Simulation summary

Crystal & Symmetry & System & Method & Remark & Result & experiment \\
\hline
CaGa2SiP2N2 & #42 & - & SevenNet-0 (machine-learned potential) & - & atomic volume 16.8 A^3/atom & - \\
In4SnO8 & #12 & - & HSE06 & - & theoretical bandgap energy 2.73 eV & - \\
PdPbF6 & R-3m & - & PBEsol & - & G_VRH 16.49 GPa; VRH-averaged elastic modulus E 45.44 GPa; elastic constant C11 68.30 GPa; elastic constant C12 53.65 GPa; elastic constant C13 48.00 GPa & - \\
Au4AgIn & #12 & - & PET-OMAD-S (machine-learned potential) & without LO-TO splitting & highest-frequency Γ mode without LO–TO splitting 156 cm-1 & - \\
BaPbI & #166 & uniaxial [11-20] strain of +3%, laterally clamped & r²SCAN+D3(BJ) & - & avg. NN distance r_NN 3.328 Å; minimum first-shell distance around Ba 3.431 Å; maximum first-shell Ba–neighbour separation r_max 3.568 Å & - \\
ZnTa2O6 & #44 & - & PBEsol & without LO-TO splitting & highest-frequency Γ mode without LO–TO splitting 920 cm-1 & - \\
SrCa3Se4 & Pm-3m & - & PET-OMAD-S (machine-learned potential) & - & atomic volume 26.5 A^3/atom & - \\
Zn2SiO4 & #121 & at 12 gigapascals & PBEsol & doubtful: two programs disagree under PBEsol & lattice contribution to the c-axis thermal conductivity at room temperature 13.57 W/m-K & - \\
KRbZrClI3Br2 & #1 & - & optB86b-vdW & - & theoretical bandgap energy 1.89 eV & - \\
CsCl2 & #139 & -1.5% [100] uniaxial strain & PBEsol & - & lowest optical phonon frequency at Γ (imaginary shown as negative) 19.87 cm-1; average electronic part of the relative permittivity 3.239; directionally averaged long-wavelength refractive index 1.800 & - \\
NbFe4Au & #216 & - & HSE06 & without LO-TO splitting & highest-frequency Γ mode without LO–TO splitting 413 cm-1 & - \\
FeGaSi & F-43m & - & PET-OMat-S (machine-learned potential) & - & atomic volume 14.2 A^3/atom & - \\
KTaO3 & Pm-3m & - & r²SCAN+D3(BJ)-ATM & - & average electronic part of the relative permittivity 4.901; directionally averaged long-wavelength refractive index 2.214; refractive index difference n_e − n_o 0.000 & electronic permittivity = 4.592, refractive index = 2.24 (cubic perovskite, single crystal, paraelectric phase) \\
InGa3Te3Se & #156 & under biaxial strain of +1.5% in the (0001) plane, other dimensions fixed & r²SCAN+rVV10 & - & theoretical minimum direct band gap 0.663 eV & - \\
Sr4Sc4InGa3 & #107 & - & HSE06 & - & maximum zone-centre phonon frequency ω_max of the modelled cell 247.9 cm-1; energy of mixing ΔE_mix (reference states: SrScIn and SrScGa, both in space group P4/nmm) 4.855 meV atom⁻¹ & - \\
InB3N4 & #115 & - & GFN1-xTB (tight binding) & - & elastic constant C33 343.1 GPa; elastic constant C44 122.9 GPa; isotropic Poisson ratio (VRH) 0.238; aggregate compressional wave velocity V_P 9.513 km s⁻¹; polycrystalline transverse sound velocity 5.574 km s⁻¹; θ_D from elastic constants 905.2 K & - \\